Simulation summary

Within r²SCAN, RuRh₄ (space group C2/m) is found to have a Debye temperature (elastic) of 518.4 K. Measurements on Rh0.8Ru0.2 (alloy, Fm-3m) find a Debye temperature of 454.7 K (calorimetric, from 1.4 to 4.2 K data, low-temperature specific heat).
Within PET-OMat-S (machine-learned potential), Si₂CSn (space group P2/m) is found to have a Debye temperature (elastic) of 397.5 K.
Within r²SCAN, CsRbCu₂F₆ (space group I422) is found to have a Debye temperature (elastic) of 276.7 K.
Ni4Co8Pd3Pt (space group P3m1) was studied in EAM (force field), where its Debye temperature (elastic) equals 342.3 K.
Within GGA-PBEsol, Ba₂SrTaO₆ (space group C2/m) is found to have a Debye temperature (elastic) of 306.9 K.
MgHg2STeSe (space group P1) was studied in PET-OMat-S+D3(BJ) (machine-learned potential), where its Debye temperature (elastic) equals 156.9 K.
Hf3Ti2W (space group Cmmm) was studied in PET-MAD-S 1.6 (machine-learned potential), where its Debye temperature (elastic) equals 231.2 K.
SrWGaO5 (space group C2/c) was studied in GGA-PBEsol, where its Debye temperature (elastic) equals 366.4 K.